Al₂C₂NbTi₃ [P3m1] | DFT (LDA) | density of states within about 0.4 eV of the Fermi energy: 0.383 states/eV per atom
Mo₃STe₇W [Pm], neutral V_{Mo} (site 2 of 3), 48-atom cell | DFT (r2SCAN) | density of states within about 0.4 eV of the Fermi energy: 0.336 states/eV per atom